{"formula": "tetragonal ZnBa2(101) surface", "sg": "I4/mcm", "case": "thickness t = 13.7 Å", "xc": "PBEsol", "density of states within about 0.2 eV of the Fermi energy [states/eV per atom]": 1.289}
{"formula": "rhombohedral MgB", "sg": "R-3m", "xc": "r2SCAN", "density of states within about 0.2 eV of the Fermi energy [states/eV per atom]": 0.216, "Fermi-surface average of vF [10⁵ m/s]": 7.310}
{"formula": "orthorhombic Ga2InN2As", "sg": "Imm2", "case": "neutral point defect V_As, relative to the pure elements, supercell of 30 atoms", "xc": "PET-OMat-S (machine-learned potential)", "defect formation enthalpy ΔHf [eV]": -1.07}
{"formula": "monoclinic NiRh2YB", "sg": "P2/m", "case": "point defect Cu_Ni, substituted fraction x = 1/6", "xc": "PET-OMat-S (machine-learned potential)", "energy of substitution [eV]": 0.49}
{"formula": "trigonal HfGa2CdO6(10-10) surface", "sg": "P-3m1", "case": "thickness t = 5.9 Å", "xc": "LDA", "electron affinity [eV]": 4.53}
{"formula": "tetragonal Pd3NbMg2(101) surface", "sg": "P4/mmm", "case": "thickness t = 14.1 Å", "xc": "r2SCAN", "electron work function [eV]": 3.88}
{"formula": "MgCuP", "sg": "P4/nmm", "case": "(001) surface, 6.1 Å film", "xc": "r2SCAN", "electron affinity [eV]": 2.53}
{"formula": "orthorhombic Al2Ga2PSb2As", "sg": "Pmm2", "xc": "GAM", "polycrystalline longitudinal sound velocity [km/s]": 4.864, "speed of sound (shear waves, polycrystal) [km/s]": 2.926, "elastic-constant Debye temperature TD [K]": 322.9}
{"formula": "orthorhombic ZnNi4O5", "sg": "Immm", "xc": "HSEsol", "remark": "not the ground state", "highest spin magnetic moment among all atomic sites [μ_B]": 1.750}
{"formula": "tetragonal TaTiHf2N", "sg": "P4/mmm", "case": "point defect Nb_Hf, substituted fraction x = 1/12", "xc": "r2SCAN", "energy of substitution [eV]": 0.30}
{"formula": "orthorhombic GaAgPt2", "sg": "Fmmm", "xc": "PBEsol", "density of states within about 0.4 eV of the Fermi energy [states/eV per atom]": 0.269}
{"formula": "Ca4Mg", "sg": "I4/m", "xc": "PBEsol", "mean atomic volume [A^3/atom]": 36.8}